Simulation summary

Crystal & Symmetry & Case & Theory & Remark & Result \\
\hline
hexagonal ScRu$_{6}$P$_{4}$ & P$\bar{6}$m2 & neutral P monovacancy (V$_{P}$) (6-fold site), cell size N$_{atoms}$ = 33 & PBEsol & - & DOS near E$_{F}$ (about ±0.4 eV) 0.595 states/eV per atom \\
orthorhombic Sr$_{2}$Ag$_{4}$GaSn$_{3}$ & C222 & - & rev-vdW-DF2 & - & DOS near E$_{F}$ (about ±0.4 eV) 0.483 states/eV per atom \\
cubic Nb$_{3}$Ru & Fm$\bar{3}$m & - & HSE06 & - & DOS near E$_{F}$ (about ±0.4 eV) 0.525 states/eV per atom \\
tetragonal Ti$_{2}$TaNbC$_{4}$ & I4/mmm & Si at the C position (Si$_{C}$) (next to 2 Nb, 2 Ta and 2 Ti), site fraction 1/16 & PBEsol & - & DOS near E$_{F}$ (about ±0.4 eV) 0.312 states/eV per atom \\
trigonal Mg$_{3}$Pd$_{4}$In$_{2}$ & P$\bar{3}$m1 & neutral Mg antisite on the In site (Mg$_{In}$), cell size N$_{atoms}$ = 36 & r2SCAN+rVV10 & - & DOS near E$_{F}$ (about ±0.4 eV) 0.352 states/eV per atom \\
Ta3Nb3W2C4 & P3m1 & - & r2SCAN+SOC & - & DOS near E$_{F}$ (about ±0.4 eV) 0.343 states/eV per atom \\
orthorhombic La$_{6}$MnRu$_{11}$Sb$_{12}$ & Cmm2 & - & r2SCAN+rVV10 & - & DOS near E$_{F}$ (about ±0.4 eV) 0.579 states/eV per atom; spin polarization around the Fermi energy -6.23 %; largest on-site spin moment 3.752 μB \\
hexagonal HfWRuC & P$\bar{6}$m2 & neutral Ru monovacancy (V$_{Ru}$) (next to 6 Hf and 6 Ru), cell size N$_{atoms}$ = 32 & PBEsol & - & DOS near E$_{F}$ (about ±0.4 eV) 0.562 states/eV per atom \\
orthorhombic Pt$_{2}$B & Fddd & neutral H interstitial (H$_{i}$), cell size N$_{atoms}$ = 24 & r²SCAN & - & DOS near E$_{F}$ (about ±0.4 eV) 0.253 states/eV per atom \\
orthorhombic RhPt$_{2}$Zn & Cmmm & - & PBEsol & - & DOS near E$_{F}$ (about ±0.4 eV) 0.745 states/eV per atom \\
orthorhombic MoVS$_{3}$Se & Pmm2 & Bi at the S position (Bi$_{S}$) (site 2 of 3), site fraction 1/12 & HSE06+D3(BJ) & doubtful: this method may have relaxed the cell to another structure than the given one & DOS near E$_{F}$ (about ±0.4 eV) 0.248 states/eV per atom \\
tetragonal Sr$_{2}$AgCu$_{3}$As$_{4}$ & P$\bar{4}$m2 & neutral Ag antisite on the Cu site (Ag$_{Cu}$) (4-fold site), cell size N$_{atoms}$ = 30 & HSE06 & - & DOS near E$_{F}$ (about ±0.4 eV) 0.276 states/eV per atom \\